Calculated properties

With r²SCAN, we obtain for the point defect Va_Ta⁰ in RhTaGe (space group #62) (tantalum chemical potential at its upper limit) a unrelaxed formation energy of 2.94 eV and a change of net moment of 0.0 μB. Calculations on the point defect Va_C⁰ in Mn3GeC (space group #140) (carbon chemical potential at its upper limit) with r²SCAN yield a unrelaxed formation energy of 0.92 eV and a change of net moment of 4.5 μB. With r²SCAN, we obtain for the point defect Va_B⁰ in Ir3ZrB4 (space group #176) (2b site (0, 0, 0), under B-rich conditions) a unrelaxed formation energy of -0.05 eV and a change of net moment of 0.0 μB. Calculations on the point defect Va_O⁰ in brookite TiO2 (space group #61) (8c site (0.18, 0.51, 0.35), under O-rich conditions) with r²SCAN yield a unrelaxed formation energy of 5.80 eV and a change of net moment of 0.0 μB. Calculations on the point defect Va_O⁰ in GaGd3O6 (space group #36) (Wyckoff 4a, (x, y, z) = (0, 0.46, 0.71), O-rich chemical potentials) with r²SCAN yield a unrelaxed formation energy of 5.61 eV and a change of net moment of 0.0 μB. Calculations on the point defect Va_N⁰ in Mg3SrSiN4 (space group #88) (16f site at (0.08, 0.07, 0.69), N-rich conditions) with r²SCAN yield a unrelaxed formation energy of 4.81 eV and a change of net moment of 1 μB. Calculations on a neutral Cu vacancy in SrBiCuSe3 (space group P21/m) (Cu-rich) with r2SCAN+rVV10 yield a unrelaxed formation energy of 0.39 eV. With r²SCAN, we obtain for the point defect Va_Al⁰ in alumotantite (TaAlO4) (aluminum chemical potential at its upper limit) a unrelaxed formation energy of 14.21 eV and a change of net moment of 1 μB. With r²SCAN, we obtain for the point defect Va_Sr⁰ in Ga2Pd5Sr (space group #71) (strontium chemical potential at its upper limit) a unrelaxed formation energy of 3.68 eV and a change of net moment of 0.0 μB. With r2SCAN+rVV10, we obtain for the point defect Va_Cu⁰ in GaCuTeSe (space group #9) (copper chemical potential at its upper limit) a unrelaxed formation energy of 0.33 eV. With r²SCAN, we obtain for the point defect Va_Y⁰ in M-NbYO4 (yttrium chemical potential at its upper limit) a unrelaxed formation energy of 17.17 eV and a change of net moment of 1 μB. With r²SCAN, we obtain for the point defect Va_Te⁰ in Zr3Te (space group #86) (tellurium chemical potential at its upper limit) a unrelaxed formation energy of 4.48 eV and a change of net moment of 0.0 μB. Calculations on the point defect Va_In⁰ in antiperovskite InDy3N (indium chemical potential at its upper limit) with r²SCAN yield a unrelaxed formation energy of 4.79 eV. With r²SCAN, we obtain for the point defect Va_Os⁰ in Os2YbSi2 (space group #139) (osmium chemical potential at its upper limit) a unrelaxed formation energy of 1.89 eV and a change of net moment of 0.0 μB. Calculations on the point defect Va_V⁰ in VBa2N3 (space group #64) (vanadium chemical potential at its upper limit) with r²SCAN yield a unrelaxed formation energy of 13.10 eV and a change of net moment of 1 μB. Calculations on the point defect Va_B⁰ in AlB2-type CrB2 (boron chemical potential at its upper limit) with r²SCAN yield a unrelaxed formation energy of 1.40 eV and a change of net moment of 0.3 μB. Calculations on the point defect Va_C⁰ in 1T-Ta2CS2 (space group #164) (carbon chemical potential at its upper limit) with r2SCAN+rVV10 yield a unrelaxed formation energy of 2.60 eV. Calculations on the point defect Va_S⁰ in Ge4Se3S (space group #31) (sulfur chemical potential at its upper limit) with r²SCAN (remark: Another defect let the crystal relax to a form that is 28 meV per atom lower, so the crystal is unstable at 0 K, and these numbers are for the undistorted form) yield a unrelaxed formation energy of 2.80 eV and a change of net moment of 0.0 μB. Calculations on the point defect Va_Ca⁰ in Ir4Cu3CaO12 (space group #204) (calcium chemical potential at its upper limit) with r²SCAN yield a unrelaxed formation energy of 7.10 eV and a change of net moment of 2.2 μB. Calculations on the point defect Va_La⁰ in AlAuLa (space group #62) (lanthanum chemical potential at its upper limit) with r²SCAN yield a unrelaxed formation energy of 3.08 eV. Calculations on the point defect Va_O⁰ in Ruddlesden-Popper Ti2Ca3O7 (Wyckoff 4a, (x, y, z) = (0, 0.32, 0.55), O-rich chemical potentials) with r²SCAN yield a unrelaxed formation energy of 6.59 eV and a change of net moment of 0.0 μB. Calculations on a neutral S vacancy in Al4C2SeS (space group I-4) (S-rich) with r²SCAN yield a unrelaxed formation energy of 4.76 eV and a change of net moment of 0.0 μB. With r2SCAN+rVV10, we obtain for the point defect Va_Zn⁰ in ZnHg2Se3 (space group #9) (zinc chemical potential at its upper limit) a unrelaxed formation energy of 3.44 eV. With r2SCAN+rVV10, we obtain for a neutral Se vacancy in chalcopyrite AgInSe2 (space group I-42d) (Se-rich) a unrelaxed formation energy of 3.26 eV and a change of net moment of 0.0 μB.